Computed values

According to r2SCAN molecular dynamics, the recoil ejection of Mo from the surface of (110) surface of molybdenum, initially bare, with 14.3 hydrogen atoms added per square nanometer (0 K, 0.84 nm² cell, Mo kicked outward along the normal, 10 Mo-Mo and 3 Mo-H bonds to the surface, 1.08 Å below the topmost atom) (remark: not checked against measurements) has an estimated residual outward kinetic energy of Mo after escape, for a recoil energy of 8.582 eV of 0.26 eV and an estimated residual outward kinetic energy of Mo after escape, for a recoil energy of 11.32 eV of 3.15 eV.
At the r2SCAN molecular dynamics level, the recoil ejection of Mo from the surface of monolayer of MoS2 (kick along the outward normal to the Mo atom, which has 6 Mo-S bonds to the surface and lies 1.56 Å below the highest atom, 1.40 nm² cell at 0 K) (remark: not checked against measurements) shows an estimated residual outward kinetic energy of Mo after escape, for a recoil energy of 20.74 eV of 0.02 eV, an estimated residual outward kinetic energy of Mo after escape, for a recoil energy of 21.88 eV of 0.16 eV, an estimated residual outward kinetic energy of Mo after escape, for a recoil energy of 23.08 eV of 0.66 eV and an estimated final outward KE of escaped MoS following a recoil of 24.35 eV of 0.32 eV.